Calculated properties

* Si, Au_Si, charge +1, spin 1, about Cs symmetry, nucleus: Si with 3 Si at 2.33 to 2.38 Å and 1 Au at 2.44 Å, 2.44 Å from the atom with the most spin, mean of 2 alike: DD-PBE0 on HSE06 geometries (remark: the ground state is unsure) ∫(ρ↑ − ρ↓) dV over the atom's Voronoi cell 0.204 electrons
* bond-breaking step that turns adsorbed PH3 into adsorbed PH2 plus hydrogen adatom on Al/Ni-terminated NiAl(110): RPBE//rev-vdW-DF2 (remark: not checked against measurements) ΔE_rxn (species adsorbed separately) -0.19 eV
* cubic Y2O3 [Ia-3, no. 206], O_i, charge +1, spin 1/2, about C1 symmetry, nucleus: O with 1 O at 1.32 Å and 3 Y at 2.29 to 2.97 Å, part of the defect and with the most spin: DD-PBE0 on HSE06 geometries isotropic ¹⁷O HFCC -46.0 MHz, uniaxial hyperfine constant b of the oxygen-17 nucleus (A∥ = a + 2b) -94.6 MHz, oxygen-17 quadrupole coupling constant (QCC) 15.2 MHz, ∫(ρ↑ − ρ↓) dV over the atom's Voronoi cell 0.533 electrons
* Ge, Re_Ge, defect charge -1, conc. 1E20 cm-3, temp. 300 K, relaxation-time approx., w/o free-carrier scattering: PBEsol (partly with r2SCAN force constants) + T-matrix and Boltzmann transport (remark: the same calculation in r2SCAN missed its lab check on dopants that give free carriers; the host's gap nearly or wholly closes in this functional) upper cutoff frequency for 50% of the cumulative phonon thermal conductivity 0.93 THz, phonon mean free path at 50% cumulative thermal conductivity 810 nm
* amorphous 2:1:1 indium-gallium-zinc oxide, Ga atom (bonded to 4 O; to 5 O without the defect; 2.44 Å from the defect) at an O vacancy (charge 0; the missing O was bonded to 2 In, 1 Ga and 1 Zn; nearest metals Zn at 1.4 Å, In at 2.3 Å, In at 2.4 Å, Ga at 2.4 Å and Zn at 3.5 Å): r2SCAN meta-GGA (remark: such values missed their lab check; a learned potential made the glass; it may ionize in a larger cell) C_Q (e²qQ/h) of ⁷¹Ga 21.4 MHz, electric field gradient asymmetry parameter 0.32
* Mo(CO)6 adsorbed on β-Si3N4(0001) with 6.0 NH2 and 6.0 NH per nm², coverage 0.67 per nm², intact: RPBE-D3//r2SCAN+rVV10 (remark: not checked against measurements) ΔE_ads (negative means binding) -0.42 eV
* clean (110) surface of RuAl, Si atom (in CH3Si; bonded to C, and to 2 Ru and Al of the surface) of reacted SiMeCl3 (split into CH3Si (on Al and Ru) and 3 × Cl (on Al and Ru)), at a coverage of 1.00/nm²: r2SCAN ΔSCF on r2SCAN+rVV10 geometries (remark: not checked against measurements; other products may be lower) core-level Si 2p3/2 binding-energy shift (relative to Si bonded to C and 3 Cl in gaseous SiMeCl3, after adding the adsorbate-free surface's work function) -5.01 eV, initial-state part of the Si 2p3/2 shift (relative to Si bonded to C and 3 Cl in gaseous SiMeCl3, after adding the adsorbate-free surface's work function) -1.62 eV, final-state (screening) part of the Si 2p3/2 shift (relative to Si bonded to C and 3 Cl in gaseous SiMeCl3, after adding the adsorbate-free surface's work function) -3.39 eV
* amorphous Al2O3 with 7.2 OH per nm², tricarbonyl(cycloheptatriene)molybdenum adsorbed on a full inhibitor layer of aniline (bound by aniline + OH* → C6H6N* + H2O; 4.5 per nm²), 1.11 nm² cell: r2SCAN+rVV10 (remark: not checked against measurements; one patch of a glass that a learned potential made; the slab has a lower form) adsorption energy for molecular (undissociated) adsorption, negative if favourable -0.59 eV